First-principles data

PBEsol gives a neutral Ni interstitial in Ti2CoNiSi8 (space group Cmmm) (24-atom cell, from the pure elements) (remark: doubtful: it includes the strain energy of another functional's geometry) a formation energy of -0.66 eV.
r2SCAN predicts that a neutral zirconium vacancy (VZr) (15-fold site) in orthorhombic Zr3AlN (space group Cmcm) (30-atom supercell, referenced to the pure elements) (remark: doubtful: it includes the strain energy of another functional's geometry) has a formation energy of 3.74 eV.
PBE predicts that a neutral indium vacancy (VIn) in spinel CdIn2O4 (space group Fd-3m) (28-atom supercell, referenced to the pure elements) (remark: doubtful: it includes the strain energy of another functional's geometry) has a formation energy of 8.33 eV.
PBEsol gives a neutral silicon vacancy (VSi) in trigonal ordered Sn0.5Si0.125Ge0.375 (space group P3m1) (32-atom supercell, referenced to the pure elements) a formation energy of -0.01 eV.